DFT results

Compound	Space group	Case	Theory	Remark	Result
orthorhombic TaTiN	Cmmm	applied [100]–[001] shear of +1.8%	GGA-PBE	-	mean distance to the nearest neighbour 2.082 Å; shortest distance from Ta to its first shell of neighbours 2.092 Å; longest distance from Ta to its first shell of neighbours 2.169 Å
Ge3N4	P31c	-2.4% biaxial strain in the (0001) plane, other dimensions held	GGA-PBE	-	mean distance to the nearest neighbour 1.825 Å; shortest distance from N to its first shell of neighbours 1.818 Å; longest distance from N to its first shell of neighbours 1.844 Å
monoclinic SnHg4GeSe8	C2	+3.6% strain along [010], no Poisson relaxation	GGA-PBE	-	mean distance to the nearest neighbour 2.570 Å; shortest distance from Sn to its first shell of neighbours 2.589 Å; longest distance from Sn to its first shell of neighbours 2.591 Å
hexagonal Al3TaHfC4	P-6m2	+1.6% strain along [1-100], no Poisson relaxation	GGA-PBEsol	-	mean distance to the nearest neighbour 2.077 Å; shortest distance from Ta to its first shell of neighbours 2.232 Å; longest distance from Ta to its first shell of neighbours 2.441 Å
rhombohedral ordered Hf0.25Ti0.75O2	R-3m	keeping the HfZr3O8 lattice	GGA-PBEsol	-	mean distance to the nearest neighbour 2.120 Å; mean distance from the Ti site to its 8 nearest neighbours 2.169 Å
cubic Fe3Mn	Pm-3m	biaxially strained by +1.5% in the (001) plane, cell otherwise fixed	GGA-PBEsol	doubtful	mean distance to the nearest neighbour 2.434 Å; shortest distance from Mn to its first shell of neighbours 2.434 Å; longest distance from Mn to its first shell of neighbours 2.452 Å
monoclinic BaPI	Cc	biaxially strained by +2.4% in the (010) plane, cell otherwise fixed	GGA-PBE	-	mean distance to the nearest neighbour 2.894 Å; shortest distance from I to its first shell of neighbours 2.636 Å; longest distance from I to its first shell of neighbours 2.636 Å
beta-tridymite SiO2	P63/mmc	+4.5% shear strain between [1-100] and [11-20]	GGA-PBEsol	-	mean distance to the nearest neighbour 1.608 Å; shortest distance from O to its first shell of neighbours 1.605 Å; longest distance from O to its first shell of neighbours 1.616 Å
Pd3As2Se2	C2/m	+5.4% shear strain between [010] and [001]	GGA-PBEsol	-	mean distance to the nearest neighbour 2.489 Å; shortest distance from Pd to its first shell of neighbours 2.465 Å; longest distance from Pd to its first shell of neighbours 3.210 Å
tetragonal ordered HgBr0.5I0.5	I4mm	biaxially strained by +3% in the (110) plane, cell otherwise fixed	GGA-PBEsol	-	mean distance to the nearest neighbour 2.656 Å; shortest distance from Br to its first shell of neighbours 2.617 Å; longest distance from Br to its first shell of neighbours 2.617 Å
Ni3Sb	R-3m	on the lattice of Ni3Ru	GGA-PBE	-	mean distance to the nearest neighbour 2.469 Å; mean distance from the Sb site to its 12 nearest neighbours 2.608 Å
PtS2	-	2D sheet	GGA-PBE	-	mean distance to the nearest neighbour 2.403 Å; height between the outermost atoms 2.463 Å; lattice constant a 3.574 Å; mean distance from the Pt site to its 6 nearest neighbours 2.403 Å
Sc2Se2Te	-	sheet, -1.5% biaxial strain in its plane	GGA-PBE	-	mean distance to the nearest neighbour 2.741 Å; height between the outermost atoms 6.565 Å; shortest distance from Sc to its first shell of neighbours 2.617 Å; longest distance from Sc to its first shell of neighbours 2.870 Å
FeB-type TiSi	Pnma	+3% uniaxial strain along [010], other dimensions held	GGA-PBE	-	mean distance to the nearest neighbour 2.514 Å; shortest distance from Ti to its first shell of neighbours 2.582 Å; longest distance from Ti to its first shell of neighbours 2.766 Å
hexagonal BiAgEu	P63/mmc	biaxially strained by +3% in the (0001) plane, cell otherwise fixed	GGA-PBEsol	-	mean distance to the nearest neighbour 3.088 Å; shortest distance from Bi to its first shell of neighbours 2.891 Å; longest distance from Bi to its first shell of neighbours 2.891 Å
trigonal MoTiN2	P-3m1	+3% strain along [1-100], no Poisson relaxation	GGA-PBE	-	mean distance to the nearest neighbour 2.164 Å; shortest distance from N to its first shell of neighbours 2.149 Å; longest distance from N to its first shell of neighbours 2.218 Å
tetragonal WSi2	-	-3% strain along [100], no Poisson relaxation	GGA-PBEsol	-	mean distance to the nearest neighbour 2.582 Å; shortest distance from Si to its first shell of neighbours 2.582 Å; longest distance from Si to its first shell of neighbours 2.612 Å
alpha-Sn2P2O7	-	biaxially strained by +3% in the (001) plane, cell otherwise fixed	GGA-PBEsol	-	mean distance to the nearest neighbour 1.648 Å; shortest distance from Sn to its first shell of neighbours 2.149 Å; longest distance from Sn to its first shell of neighbours 2.237 Å
Se	P3121	+3.6% shear strain between [0001] and [11-20]	PBE+D3(BJ)	-	mean distance to the nearest neighbour 2.443 Å; shortest distance from Se to its first shell of neighbours 2.441 Å; longest distance from Se to its first shell of neighbours 2.446 Å
orthorhombic ordered Ba0.5Ca0.5Al4	Cmmm	keeping the BaSrAl8 lattice	GGA-PBE	-	mean distance to the nearest neighbour 2.828 Å; mean distance from the Ca site to its 16 nearest neighbours 3.534 Å
cubic TiGeO4	F-43m	-	r2SCAN meta-GGA	doubtful: two programs disagree under PBEsol	mean distance to the nearest neighbour 1.746 Å
orthorhombic Al2In3As2Sb3	Imm2	applied [010]–[100] shear of +1.5%	GGA-PBE	-	mean distance to the nearest neighbour 2.686 Å; shortest distance from As to its first shell of neighbours 2.567 Å; longest distance from As to its first shell of neighbours 2.709 Å
rhombohedral ordered In0.75Al0.25As	R3m	biaxially strained by -2.4% in the (0001) plane, cell otherwise fixed	GGA-PBEsol	-	mean distance to the nearest neighbour 2.526 Å; shortest distance from In to its first shell of neighbours 2.570 Å; longest distance from In to its first shell of neighbours 2.616 Å
Y2Ga2AlInN6	P1	+1.5% uniaxial strain along [001], other dimensions held	DFT-LDA	-	mean distance to the nearest neighbour 1.984 Å; shortest distance from Y to its first shell of neighbours 2.221 Å; longest distance from Y to its first shell of neighbours 2.335 Å
tetragonal TiHfSr2O6	I4/m	biaxially strained by -1.5% in the (001) plane, cell otherwise fixed	GGA-PBEsol	-	mean distance to the nearest neighbour 2.077 Å; shortest distance from O to its first shell of neighbours 1.937 Å; longest distance from O to its first shell of neighbours 2.065 Å
Fe2NiB	I-4	+1.5% biaxial strain in the (001) plane, other dimensions held	GGA-PBEsol	-	mean distance to the nearest neighbour 2.115 Å; shortest distance from Ni to its first shell of neighbours 2.088 Å; longest distance from Ni to its first shell of neighbours 2.678 Å
GaIn3Se3S	-	2D sheet, +2.4% equibiaxial in-plane strain	DFT-LDA	-	mean distance to the nearest neighbour 2.518 Å; height between the outermost atoms 5.094 Å; shortest distance from S to its first shell of neighbours 2.342 Å; longest distance from S to its first shell of neighbours 2.547 Å
rhombohedral SrCaNF	R3m	biaxially strained by +1% in the (0001) plane, cell otherwise fixed	GGA-PBEsol	-	mean distance to the nearest neighbour 2.514 Å; shortest distance from F to its first shell of neighbours 2.665 Å; longest distance from F to its first shell of neighbours 2.706 Å
PbZrO3	P4mm	-	GGA-PBEsol	-	mean distance to the nearest neighbour 2.134 Å; lattice constant a 4.117 Å; mean distance from the Zr site to its 5 nearest neighbours 2.063 Å
tetragonal TiZrBa2O6	P4/mmm	applied [001]–[100] shear of +0.75%	GGA-PBEsol	-	mean distance to the nearest neighbour 2.177 Å; shortest distance from Ba to its first shell of neighbours 2.878 Å; longest distance from Ba to its first shell of neighbours 2.900 Å
orthorhombic AlScYN3	Imm2	+2.4% strain along [001], no Poisson relaxation	GGA-PBEsol	-	mean distance to the nearest neighbour 2.172 Å; shortest distance from Y to its first shell of neighbours 2.317 Å; longest distance from Y to its first shell of neighbours 2.399 Å
orthorhombic Sn3In5Cu3Sb	Amm2	+1.6% strain along [010], no Poisson relaxation	GGA-PBEsol	-	mean distance to the nearest neighbour 2.746 Å; shortest distance from In to its first shell of neighbours 2.696 Å; longest distance from In to its first shell of neighbours 3.527 Å